Within r2SCAN meta-GGA, P substituting for N (site 3 of 5) in trigonal InGa5N5Sb (P3m1) (1 of 15 replaced) is found to have a ΔE_sub of 1.16 eV. The (100) surface of Nb2W8Mo (C2/m) (15.6 Å film) was studied in r2SCAN meta-GGA, where its electron work function equals 3.82 eV. Within DFT (PBEsol), Si substituting for C (site 2 of 2) in rhombohedral TiMoC2 (R3m) (doped with 7.14% silicon) is found to have an average DOS within approximately ±0.4 eV of the Fermi level of 0.146 states/eV per atom. Within r2SCAN meta-GGA, In8P7N (P3m1) is found to have a volume of 24.2 Å³ per atom. The (110) surface of Sc4TiIr5 (P4/mmm) (4.4 Å film) was studied in HSEsol (remark: doubtful: it includes the strain energy of another functional's geometry), where its specific surface energy equals 2.14 J/m^2. Within r2SCAN meta-GGA, tetragonal Pd5Zn2Al (I4/mmm) is found to have a formation energy of -0.62 eV/atom. Within DFT-LDA, the (100) facet of tetragonal SrIr2Si2 (I4/mmm) (16.4 Å slab) is found to have an average DOS within approximately ±0.2 eV of the Fermi level of 0.461 states/eV per atom. tetragonal Cs2RuF2I4 (I4/mmm) was studied in DFT (PBEsol), where its volume equals 37.9 Å³ per atom. Within HISS+SOC, the (101) facet of tetragonal BeCu2I4 (I-42m) (5.3 Å slab) is found to have a theoretical minimum direct energy gap of 4.510 eV. orthorhombic Ti5Mo3 (Pmm2) was studied in r2SCAN meta-GGA, where its lattice parameter along the a axis equals 3.178 angstrom, its b equals 6.359 angstrom, its unit cell dimension c equals 6.473 angstrom, its density ρ equals 6.692 g cm⁻³, its average nearest-neighbour interatomic distance equals 2.697 angstrom and its average distance d_avg from Mo to the 8 nearest atoms equals 2.705 angstrom. orthorhombic Mg14ZrAl (Amm2) was studied in DFT-LDA, where its average DOS within approximately ±0.4 eV of the Fermi level equals 0.478 states/eV per atom. Within r2SCAN+rVV10, the (100) surface of Ta7Mo (I4/mmm) (9.2 Å film) is found to have an electron work function of 4.92 eV. Within r2SCAN meta-GGA, a neutral Cu vacancy (4-fold site) in CaCu2P2 (P4/nmm) (30-atom cell) is found to have an average DOS within approximately ±0.4 eV of the Fermi level of 0.333 states/eV per atom. Within r2SCAN+D3(BJ), rhombohedral ordered Hf0.375Ti0.625N (R-3m) is found to have an average DOS within approximately ±0.4 eV of the Fermi level of 0.371 states/eV per atom. The (110) facet of tetragonal TiCoAgAl (P4mm) (16.1 Å slab) was studied in SOGGA, where its electron work function equals 4.21 eV. The (001) surface of K2UO4 (I4/mmm) (13.2 Å film) was studied in PBEsol+SOC, where its ionization potential (IP) equals 3.41 eV.